DFT results

Q: What does GGA-PBEsol give for LaNi4Al (space group Cmmm, orthorhombic)?
A: The electron-phonon mass enhancement parameter λ is 0.173 and the electron mean free path λ (300 K) is 11.13 nm.